Calculated properties

Crystal	Symmetry	System	Functional	Remark	Result	lab value
zirconium titanate	Cmmm, No. 65	-0.8% biaxial strain in the (100) plane	PBE	-	lowest optical phonon at the zone centre (negative if imaginary) -173.3 cm⁻¹; mean electronic relative permittivity 6.422; long-wavelength refractive index (mean over directions) 2.534	ZrTiO4 (Pbcn): refractive index = 2.2 (film, at 500 nm)
La₃Fe₅SiO₁₄	P3, No. 143	-	PBE+U	-	lattice constant a 8.253 Å; lattice constant c 5.199 Å	-
Y₆ScGaN₈	P2/m, No. 10	-	PET-MAD-S 1.6 (machine-learned potential)	-	volume 13.7 Å³ per atom	-
Nb2CSi	R-3m	-	revPBE	-	density of states within about 0.2 eV of the Fermi level 0.681 states/eV per atom; mean Fermi velocity 4.678 10⁵ m/s	-
Cd2SeTe	Amm2	-	PBE	-	energy of formation -0.37 eV per atom	-
β-gallium(II) sulfide	P6₃/mmc, No. 194	-0.75% uniaxial strain along [1-100]	HSE06@PBE	-	calculated band gap 2.21 eV	unstrained GaS (P63/mmc): band gap = 2.5 eV
GeTi₂SnO₆	Fm3̄m, No. 225	-	PBEsol	-	volume 11.6 Å³ per atom	-
Ga2AlAs3	I-4m2	-	PBE	without LO-TO splitting	top optical phonon 363 cm⁻¹	-
MoZrSe₄	P6̄m2, No. 187	-2% biaxial strain in the (0001) plane	GFN1-xTB (tight binding)	doubtful: it relaxed to a cell whose proportions differ from the given one's by over 8%	lowest optical phonon at the zone centre (negative if imaginary) 17.37 cm⁻¹	-
MnFe₃Pd₂Pt₂	P4mm, No. 99	-	PBE	-	net moment 1.76 μB per atom	-
WNbCN	P4/mmm, No. 123	on the lattice of TiNbCN	PBEsol	-	density of states within about 0.2 eV of the Fermi level 0.533 states/eV per atom	-
CdZnSeTe	P3m1, No. 156	+2.4% uniaxial strain along [11-20], other dimensions held	PBEsol	-	lowest optical phonon at the zone centre (negative if imaginary) 35.05 cm⁻¹	-
Ti₃Nb₂Al₁₁	P4mm, No. 99	-	PBEsol	-	volume 15.6 Å³ per atom	-
SiTeO₄	Cmmm, No. 65	-	rSCAN	-	mean electron mass 0.95 electron masses	-
Pb₂SbBr	P3m1, No. 156	-0.75% biaxial strain in the (0001) plane	GLLB-SC	-	hole mass (harmonic mean over directions) 0.774 m_e	-
AuAlS₂	P3̄m1, No. 164	-	HSE06	-	calculated band gap 1.39 eV	-
magnesium antimonate	P4₂/mnm, No. 136	+3% biaxial strain in the (001) plane, other dimensions held	PBE	doubtful	static permittivity 12.5	-
ZrTi3Si4	Pm	+1.5% biaxial strain in the (001) plane	PBEsol	-	longest distance from Si to its first shell of neighbours 2.846 Å; strain normal to the (001) plane -1.257 %	-
beta-magnesium chloride	P3̄m1, No. 164	+0.5% biaxial strain in the (0001) plane	PET-OMat-S+D3(BJ) (machine-learned potential)	-	energy relative to the unstrained cell 0.287 meV/atom; mean in-plane stress, positive in tension 0.413 GPa	-
Au₂O₃Cl	R3̄m, No. 166	-	PBE	doubtful: it includes the strain energy of another functional's geometry	energy of formation 0.23 eV per atom	-
HfTaNb₂C₄	C2/m, No. 12	-2% biaxial strain in the (001) plane	PBE	-	density of states within about 0.2 eV of the Fermi level 0.312 states/eV per atom	-
Hf₂NbN₃	Cmcm, No. 63	-	LDA	doubtful: it includes the strain energy of another functional's geometry	energy of formation -2.17 eV per atom	-
AuAg₂Cu₂In₇	P2, No. 3	-	PET-OMAD-S (machine-learned potential)	-	lowest optical phonon at the zone centre (negative if imaginary) 22.55 cm⁻¹	-
KScTi₂O₆	Amm2, No. 38	-	HSE06+D3(BJ)	-	calculated band gap 4.04 eV	-